First-principles data

r2SCAN+rVV10 run on freestanding (-101)-oriented monoclinic HfO2 (P21/c) thin film with a thickness of 8 cation layers, 1 H2O(ads) per side per cell, cell area 35 Å² (remark: not checked against measurements) finished: average net cation charge from Bader analysis in cation layer 1 from the surface, mean of both surfaces = 2.63 e, average net cation charge from Bader analysis in cation layer 2 from the surface, mean of both surfaces = 2.65 e, average net cation charge from Bader analysis in cation layer 3 from the surface, mean of both surfaces = 2.65 e, average net cation charge from Bader analysis in cation layer 4 from the surface, mean of both surfaces = 2.65 e
r2SCAN+rVV10 run on freestanding (-111)-oriented monoclinic ZrO2 (P21/c) thin film with a thickness of 5 cation layers, pristine surface, (2×1) cell (remark: not checked against measurements) finished: average net cation charge from Bader analysis in cation layer 1 from the surface, mean of both surfaces = 2.64 e, average net cation charge from Bader analysis in cation layer 2 from the surface, mean of both surfaces = 2.68 e, average net cation charge from Bader analysis in cation layer 3 from the surface, mean of both surfaces = 2.68 e